Computed values

* NiAs-type SnCu: SCAN density of electronic states g(E) within roughly 0.2 eV on either side of the Fermi level 0.294 states/eV per atom, avg. Fermi velocity vF 11.77 10⁵ m/s
* Nb2AlC MAX phase [P63/mmc], at 4 GPa: DFT (PBEsol) density of electronic states g(E) within roughly 0.2 eV on either side of the Fermi level 0.383 states/eV per atom
* YAg2 [I4/mmm]: DFT (PBE) density of electronic states g(E) within roughly 0.2 eV on either side of the Fermi level 0.425 states/eV per atom, avg. Fermi velocity vF 5.588 10⁵ m/s
* NbRh3 [Pm-3m]: PW91 density of electronic states g(E) within roughly 0.2 eV on either side of the Fermi level 0.610 states/eV per atom, avg. Fermi velocity vF 5.042 10⁵ m/s
* Ge2 V1 Zr1 [#123]: DFT-LDA density of electronic states g(E) within roughly 0.2 eV on either side of the Fermi level 0.828 states/eV per atom, avg. Fermi velocity vF 2.607 10⁵ m/s, largest on-site spin moment 0.000 Bohr magnetons
* γ-TiAl [P4/mmm]: DFT (PBEsol) density of electronic states g(E) within roughly 0.2 eV on either side of the Fermi level 0.896 states/eV per atom, avg. Fermi velocity vF 3.742 10⁵ m/s, polarization-averaged intraband plasma energy 4.928 eV, ab-plane unscreened plasma frequency 5.103 eV, bare c-axis plasma frequency ωp,c 4.559 eV, ⟨ρλ⟩ (orientational average) 8.637 10⁻¹⁶ Ω m²
* RuIr [P4/mmm], on the lattice of NbIr: DFT (PBEsol) density of electronic states g(E) within roughly 0.2 eV on either side of the Fermi level 1.141 states/eV per atom, arithmetic mean of the Voigt and Reuss shear moduli 157.6 GPa, E_Hill 365.8 GPa, C11 369.0 GPa, C12 44.17 GPa, C13 103.0 GPa
* B2 RuAl [#221], ε_[110] = +1.6%, uniaxial: revPBE density of electronic states g(E) within roughly 0.2 eV on either side of the Fermi level 0.826 states/eV per atom, avg. Fermi velocity vF 5.344 10⁵ m/s, polarization-averaged intraband plasma energy 7.545 eV, ⟨ρλ⟩ (orientational average) 5.724 10⁻¹⁶ Ω m², E_strained − E_unstrained 2.870 meV atom⁻¹, σ_uniaxial (tensile > 0) 4.304 GPa
* HfTaC [P3m1]: WC density of electronic states g(E) within roughly 0.2 eV on either side of the Fermi level 0.926 states/eV per atom, avg. Fermi velocity vF 3.052 10⁵ m/s
* Cu2 Ir1 Nb1 [#123], lattice parameters set to NbRu2Ir values: DFT (PBE) density of electronic states g(E) within roughly 0.2 eV on either side of the Fermi level 0.979 states/eV per atom, avg. Fermi velocity vF 3.234 10⁵ m/s
* C2 Mo1 W1 [#187], lattice parameters set to TaWC2 values: WC density of electronic states g(E) within roughly 0.2 eV on either side of the Fermi level 0.184 states/eV per atom
* La1 P2 Ru2 [#139], lattice parameters set to LaRu2Si2 values: PW91 density of electronic states g(E) within roughly 0.2 eV on either side of the Fermi level 0.480 states/eV per atom
* rutile-type RuO2: DFT (PBEsol) density of electronic states g(E) within roughly 0.2 eV on either side of the Fermi level 0.573 states/eV per atom, arithmetic mean of the Voigt and Reuss shear moduli 97.15 GPa, E_Hill 261.7 GPa, C11 314.2 GPa, C12 270.8 GPa, C13 217.3 GPa
* B19 MoPt: DFT (PBE) density of electronic states g(E) within roughly 0.2 eV on either side of the Fermi level 0.758 states/eV per atom, avg. Fermi velocity vF 3.652 10⁵ m/s
* Ba1 Li1 [#221]: DFT-LDA density of electronic states g(E) within roughly 0.2 eV on either side of the Fermi level 1.336 states/eV per atom, avg. Fermi velocity vF 3.945 10⁵ m/s
* C1 Nb1 [#187]: DFT (PBEsol) density of electronic states g(E) within roughly 0.2 eV on either side of the Fermi level 0.806 states/eV per atom, avg. Fermi velocity vF 3.708 10⁵ m/s, polarization-averaged intraband plasma energy 5.500 eV, ab-plane unscreened plasma frequency 5.647 eV, bare c-axis plasma frequency ωp,c 5.193 eV, ⟨ρλ⟩ (orientational average) 6.969 10⁻¹⁶ Ω m²